r2SCAN predicts that Co6GeSi (space group #123) has a g(EF) of 0.46 per eV per atom. r2SCAN predicts that Ir2Pr2O7 pyrochlore has a g(EF) of 0.36 per eV per atom. r2SCAN gives Ir3Ni5 (space group #65) a g(EF) of 1.30 per eV per atom. r2SCAN gives In2Nb3ZrC2 (space group #156) a g(EF) of 0.33 per eV per atom. r2SCAN gives Cr12BP3 (space group #1) a g(EF) of 0.39 per eV per atom. r2SCAN gives Al2RhNiLa (space group #129) a g(EF) of 0.54 per eV per atom. r2SCAN predicts that PtPdMg2 (space group #225) has a g(EF) of 0.33 per eV per atom. r2SCAN predicts that Be2Nb (space group #227) has a g(EF) of 0.46 per eV per atom. r2SCAN predicts that AuNi8La3 (space group #160) has a g(EF) of 0.54 per eV per atom. r2SCAN gives AlMo2V (space group #131) a g(EF) of 0.57 per eV per atom. r2SCAN predicts that Eu3SbO6 (space group R-3) has a g(EF) of 1.20 per eV per atom. r²SCAN+rVV10 gives Mo3GaTe3 (space group #176) a g(EF) of 0.075 per eV per atom. r2SCAN gives Ca3Ag2Zn4 (space group C2/m) a g(EF) of 0.57 per eV per atom. r²SCAN+rVV10 gives Ag3RbBr6 (space group #1) a g(EF) of 0.14 per eV per atom. r²SCAN+rVV10 predicts that Y8PTe4Se3 (space group #166) has a g(EF) of 0.37 per eV per atom. r²SCAN+rVV10 predicts that CoNi3Te8 (space group #12) has a g(EF) of 0.43 per eV per atom. r2SCAN predicts that Y3Ru2Ga4 (space group C2/m) has a g(EF) of 0.52 per eV per atom. r²SCAN+rVV10 gives BiBaSb (space group #11) a g(EF) of 0.12 per eV per atom. r2SCAN predicts that La6CO2N2 (space group #12) has a g(EF) of 0.38 per eV per atom. r2SCAN predicts that CoMnTi2 (space group #123) has a g(EF) of 0.41 per eV per atom. r²SCAN+rVV10 gives SnGeTe3 (space group #162) a g(EF) of 0.43 per eV per atom. r2SCAN gives YSc2Ir3 (space group P4/mmm) a g(EF) of 0.29 per eV per atom. r²SCAN+rVV10 gives HfSc2Te4 (space group #12) a g(EF) of 0.23 per eV per atom. r2SCAN gives Sn4Au4Ba3 (space group #71) a g(EF) of 0.57 per eV per atom. r2SCAN predicts that Rh2CoYC (space group #123) has a g(EF) of 0.30 per eV per atom. r2SCAN predicts that Cu5Pt6Fe (space group #71) has a g(EF) of 0.44 per eV per atom. r2SCAN predicts that CaY3Pt4 (space group Pm) has a g(EF) of 0.51 per eV per atom. r²SCAN+rVV10 gives Sr3Sb5 (space group #2) a g(EF) of 0.34 per eV per atom. r²SCAN+rVV10 gives VNiTe2 (space group #53) a g(EF) of 0.20 per eV per atom. r2SCAN predicts that CaEu2Al2Ge4 (space group C2/m) has a g(EF) of 0.15 per eV per atom. r2SCAN gives Al6CuBa (space group #123) a g(EF) of 0.29 per eV per atom. r2SCAN gives MgZrBi (space group P4/nmm) a g(EF) of 0.24 per eV per atom.